We ran r2SCAN+rVV10 on amorphous Ta89La11 oxide (remark: a learned potential made the glass) and found that its cv (harmonic, 500 K) is 0.347 J g⁻¹ K⁻¹ and its cv (harmonic, 600 K) is 0.360 J g⁻¹ K⁻¹. When amorphous In58Sn42 oxide is calculated with r2SCAN+rVV10 (remark: a learned potential made the glass), the cv (harmonic, 500 K) is 0.424 J g⁻¹ K⁻¹ and the cv (harmonic, 600 K) is 0.437 J g⁻¹ K⁻¹. When amorphous Ge17Sb30Te34Se19 (at.%) is calculated with r2SCAN+rVV10 (remark: a learned potential made the glass), the cv (harmonic, 100 K) is 0.186 J g⁻¹ K⁻¹, the cv (harmonic, 150 K) is 0.209 J g⁻¹ K⁻¹, the cv (harmonic, 200 K) is 0.218 J g⁻¹ K⁻¹, the cv (harmonic, 250 K) is 0.223 J g⁻¹ K⁻¹, the cv (harmonic, 300 K) is 0.226 J g⁻¹ K⁻¹ and the cv (harmonic, 400 K) is 0.229 J g⁻¹ K⁻¹. When amorphous Ga2O3–ZnO (48.1 mol% Ga2O3, 51.9 mol% ZnO) is calculated with r2SCAN+rVV10 (remark: a learned potential made the glass), the cv (harmonic, 100 K) is 0.219 J g⁻¹ K⁻¹, the cv (harmonic, 150 K) is 0.317 J g⁻¹ K⁻¹, the cv (harmonic, 200 K) is 0.392 J g⁻¹ K⁻¹, the cv (harmonic, 250 K) is 0.450 J g⁻¹ K⁻¹, the cv (harmonic, 300 K) is 0.492 J g⁻¹ K⁻¹ and the cv (harmonic, 400 K) is 0.547 J g⁻¹ K⁻¹. We ran r2SCAN+rVV10 on amorphous Al2O3–HfO2 (37.9 mol% Al2O3, 62.1 mol% HfO2) (remark: a learned potential made the glass) and found that its cv (harmonic, 100 K) is 0.138 J g⁻¹ K⁻¹, its cv (harmonic, 150 K) is 0.220 J g⁻¹ K⁻¹, its cv (harmonic, 200 K) is 0.290 J g⁻¹ K⁻¹, its cv (harmonic, 250 K) is 0.345 J g⁻¹ K⁻¹, its cv (harmonic, 300 K) is 0.387 J g⁻¹ K⁻¹ and its cv (harmonic, 400 K) is 0.444 J g⁻¹ K⁻¹. We ran r2SCAN+rVV10 on amorphous Sn52Si26Zn22 oxide (remark: a learned potential made the glass) and found that its cv (harmonic, 100 K) is 0.185 J g⁻¹ K⁻¹, its cv (harmonic, 150 K) is 0.275 J g⁻¹ K⁻¹, its cv (harmonic, 200 K) is 0.345 J g⁻¹ K⁻¹, its cv (harmonic, 250 K) is 0.400 J g⁻¹ K⁻¹, its cv (harmonic, 300 K) is 0.443 J g⁻¹ K⁻¹ and its cv (harmonic, 400 K) is 0.500 J g⁻¹ K⁻¹. When amorphous Ge8Sb9Te83 (at.%) is calculated with r2SCAN+rVV10 (remark: a learned potential made the glass), the cv (harmonic, 500 K) is 0.202 J g⁻¹ K⁻¹ and the cv (harmonic, 600 K) is 0.202 J g⁻¹ K⁻¹. When amorphous Si68Al26Ca6 oxynitride with 45% N is calculated with r2SCAN+rVV10 (remark: a learned potential made the glass), the cv (harmonic, 500 K) is 0.963 J g⁻¹ K⁻¹ and the cv (harmonic, 600 K) is 1.03 J g⁻¹ K⁻¹. When amorphous Si0.9H0.1 (2.313 g/cc) is calculated with r2SCAN+rVV10 (remark: a learned potential made the glass), the cv (harmonic, 100 K) is 0.300 J g⁻¹ K⁻¹, the cv (harmonic, 150 K) is 0.466 J g⁻¹ K⁻¹, the cv (harmonic, 200 K) is 0.594 J g⁻¹ K⁻¹, the cv (harmonic, 250 K) is 0.685 J g⁻¹ K⁻¹, the cv (harmonic, 300 K) is 0.749 J g⁻¹ K⁻¹ and the cv (harmonic, 400 K) is 0.826 J g⁻¹ K⁻¹. We ran r2SCAN+rVV10 on amorphous Ge46As5Sb19Te30 (at.%) (remark: a learned potential made the glass) and found that its cv (harmonic, 500 K) is 0.249 J g⁻¹ K⁻¹ and its cv (harmonic, 600 K) is 0.251 J g⁻¹ K⁻¹. We ran r2SCAN+rVV10 on amorphous HfO2–Sc2O3–ZrO2–SiO2 (64.5 mol% HfO2, 9.3 mol% Sc2O3, 16.4 mol% ZrO2, 9.8 mol% SiO2) (remark: a learned potential made the glass) and found that its cv (harmonic, 500 K) is 0.402 J g⁻¹ K⁻¹ and its cv (harmonic, 600 K) is 0.417 J g⁻¹ K⁻¹. We ran r2SCAN+rVV10 on amorphous Al2O3–B2O3–SiO2–BaO (35.2 mol% Al2O3, 21.1 mol% B2O3, 35.9 mol% SiO2, 7.8 mol% BaO) (remark: a learned potential made the glass; the cells have voids) and found that its cv (harmonic, 100 K) is 0.260 J g⁻¹ K⁻¹, its cv (harmonic, 150 K) is 0.404 J g⁻¹ K⁻¹, its cv (harmonic, 200 K) is 0.528 J g⁻¹ K⁻¹, its cv (harmonic, 250 K) is 0.633 J g⁻¹ K⁻¹, its cv (harmonic, 300 K) is 0.721 J g⁻¹ K⁻¹ and its cv (harmonic, 400 K) is 0.852 J g⁻¹ K⁻¹.